Calculated properties

[r²SCAN on HSE06 geometries] 4H-SiC, As–B defect pair (As_Si–B_C), 4H polytype, charge +1, spin 1/2, on the quasi-cubic site of C and the quasi-cubic site of Si, about C1 symmetry, nucleus: Si with 3 C at 1.87 to 1.91 Å and 1 B at 1.98 Å, 1.98 Å from the atom with the most spin (remark: probably depends on the cell's size): N↑ − N↓ in the atom's Voronoi cell = 0.041 electrons
[HSE06] monoclinic HfO₂, Ba–C defect pair (Ba_Hf–C_O), charge +1, spin 1/2, on the O site with 3 Hf at a mean 2.08 Å, about C1 symmetry, nucleus: Hf with 7 O at 2.03 to 2.24 Å and 1 C at 2.46 Å, 2.46 Å from the atom with the most spin (remark: this charge is never the stable one): N↑ − N↓ in the atom's Voronoi cell = 0.041 electrons, d-orbital spin population in the atom's PAW sphere = 0.034 electrons